{"compound": "tetragonal Hf2Ir", "space_group": "I4/mmm", "system": "(0 0 1) surface, 20.8 Å film", "method": "r2SCAN", "average nearest-neighbor distance [Å]": 2.790, "slab thickness d between the centres of the outermost atoms [Å]": 19.04, "shortest interatomic distance [Å]": 2.673}
{"compound": "hexagonal Ca3PdIn3Sn2", "space_group": "P-62m", "system": "(10-10) surface, 13.1 Å film", "method": "r2SCAN", "average nearest-neighbor distance [Å]": 2.961, "slab thickness d between the centres of the outermost atoms [Å]": 11.67, "shortest interatomic distance [Å]": 2.852}
{"compound": "orthorhombic Hf3Ti2In", "space_group": "Cmmm", "system": "(0 1 0) surface, 19.8 Å film", "method": "r2SCAN", "average nearest-neighbor distance [Å]": 2.973, "slab thickness d between the centres of the outermost atoms [Å]": 17.70, "shortest interatomic distance [Å]": 2.918}
{"compound": "tetragonal Mn4FeAl5", "space_group": "P4/mmm", "system": "(1 0 1) surface, 11.0 Å film", "method": "PBEsol", "average nearest-neighbor distance [Å]": 2.515, "slab thickness d between the centres of the outermost atoms [Å]": 10.49, "shortest interatomic distance [Å]": 2.402}
{"compound": "orthorhombic TaNbMoP3", "space_group": "Amm2", "system": "(0 1 0) surface, 8.1 Å film", "method": "r2SCAN", "average nearest-neighbor distance [Å]": 2.471, "slab thickness d between the centres of the outermost atoms [Å]": 7.189, "shortest interatomic distance [Å]": 2.380}
{"compound": "MgLa2P2", "system": "(100) film, about 12 Å thick (on the ordered crystal's own axes), with Sc for the outermost La", "method": "PBEsol", "average nearest-neighbor distance [Å]": 2.640, "vertical distance between the top and bottom atoms [Å]": 9.151, "first-neighbor distance from a substitutional site to the film's host atoms [Å]": 2.595}
{"compound": "Sc2Cu2Sn", "space_group": "Cmmm", "system": "(110) surface, 15.8 Å film", "method": "r2SCAN", "average nearest-neighbor distance [Å]": 2.583, "slab thickness d between the centres of the outermost atoms [Å]": 14.21, "shortest interatomic distance [Å]": 2.412}
{"compound": "tetragonal Nb3Al2", "space_group": "P4/mbm", "system": "(1 0 0) surface, 17.4 Å film", "method": "r2SCAN", "average nearest-neighbor distance [Å]": 2.614, "slab thickness d between the centres of the outermost atoms [Å]": 16.21, "shortest interatomic distance [Å]": 2.492}